{"formula": "P-4m2 CdZnTe2 (100) [zincblende (110)] on a P-4m2 HgCdTe2 (100) [zincblende (110)] substrate, fit 3", "xc": "r2SCAN+rVV10 with dielectric-dependent hybrid r2SCAN band edges", "remark": "not checked against measurements", "valence band step from HgCdTe2 to CdZnTe2 [eV]": -0.22, "conduction band step from HgCdTe2 to CdZnTe2 [eV]": 1.09}
{"formula": "C2/c Y2MoO6(100) on Pm-3m Rb3AuO(100)", "xc": "r2SCAN+rVV10 with HSE06 band edges", "valence band step from Rb3AuO to Y2MoO6 [eV]": -2.36, "conduction band step from Rb3AuO to Y2MoO6 [eV]": -0.01}
{"formula": "Fm-3m Mg2Si (111) on a Pm-3m ScF3 (110) substrate", "xc": "r2SCAN+rVV10 with HSE06 band edges", "valence band step from ScF3 to Mg2Si [eV]": 6.51, "conduction band step from ScF3 to Mg2Si [eV]": -1.75}
{"formula": "Fd-3m Si (111) on a P3121 GaAsO4 (0001) substrate", "xc": "r2SCAN+rVV10 with HSE06 band edges", "valence band step from GaAsO4 to Si [eV]": 3.76, "conduction band step from GaAsO4 to Si [eV]": -0.43}